Calculated properties

transition-state theory on optB88-vdW//r2SCAN+rVV10 gives the reaction [C4H9S]* + Si2Cl6 → Cl* + [C4H9S]Si(SiCl3)Cl2 at a full inhibitor layer of butanethiol (bound by BuSH → C4H9S* + ½ H2; 5.6 per nm²), less one molecule per cell, on bare (100) face of TiN (cell footprint 1.78 nm², gas pressure set to 10 Pa) (remark: not checked against measurements; the reference layer relaxed to a lower form; with estimated vibrations) a Arrhenius activation energy of the reaction from the adsorbed state (400 °C) of 2.05 eV, a log10 of the rate constant of the reaction from the adsorbed state in s⁻¹ (400 °C) of -3.6 and a log10 of the reaction probability per collision (400 °C) of -16.9.
transition-state theory on r2SCAN+rVV10 predicts that the reaction [C6H6N]* + Hf(NO3)4 → NO3* + [C6H6N]Hf(NO3)3 at a full inhibitor layer of aniline (bound by aniline + OH* → C6H6N* + H2O; 4.2 per nm²), less one molecule per cell, on OH-terminated amorphous HfO2 (6.7 OH nm⁻²) (cell footprint 1.19 nm², gas pressure set to 10 Pa) (remark: not checked against measurements; from a constrained structure, not a true saddle; one patch of a glass that a learned potential made; with estimated vibrations) has a log10 of the prefactor of the reaction from the adsorbed state in s⁻¹ (250 °C) of 10.1 and a log10 of the rate constant of the reaction from the adsorbed state in s⁻¹ (250 °C) of 1.7.
transition-state theory on optB88-vdW//r2SCAN+rVV10 predicts that the reaction O-[C3H9Si]* + ZrCp(NMe2)3 → O-Zr(C5H5)(NMe2)2* + [C3H9Si]NMe2 (ZrCp(NMe2)3 = (cyclopentadienyl)tris(dimethylamido)zirconium) at a full inhibitor layer of (dimethylamino)trimethylsilane (bound by SiMe3(NMe2) + H* → SiC3H9* + C2H7N; 2.8 per nm²), less one molecule per cell, on amorphous SiO2 with 4.1 OH per nm² (1.45 nm² cell, gas at 10 Pa) (remark: not checked against measurements; a higher saddle may lie on the way; from a constrained structure, not a true saddle; one patch of a glass that a learned potential made; the slab has a lower form; with estimated vibrations) has a log10 of the rate constant of the reaction from the adsorbed state in s⁻¹ (250 °C) of -15.7.
optB88-vdW//r2SCAN+rVV10 gives the reaction [C7H5O2]* + HfCl4 → Cl* + [C7H5O2]HfCl3* at a full inhibitor layer of benzoic acid (bound by PhCOOH → C7H5O2* + ½ H2; 5.4 per nm²), less one molecule per cell, on Cu (111), bare (cell footprint 1.48 nm²) (remark: not checked against measurements; the top may be a constrained point on the way into the layer) a transition-state energy (relative to the separated reactants) of 0.64 eV.